{"compound": "trigonal ordered HgMn3S3.5Se0.5", "space_group": "P3m1", "method": "MACE-MPA-0 (machine-learned potential)", "remark": "not the ground state", "Hill-averaged shear modulus GH [GPa]": 12.03, "Young's modulus (Voigt–Reuss–Hill average) [GPa]": 32.89, "elastic stiffness c11 [GPa]": 56.94, "elastic stiffness c12 [GPa]": 34.91, "elastic stiffness c13 [GPa]": 30.58, "elastic stiffness c33 [GPa]": 65.00}
{"compound": "In2ZrCl6", "space_group": "P-31m", "system": "at 3 GPa", "method": "HSEsol", "calculated smallest direct gap [eV]": 2.287}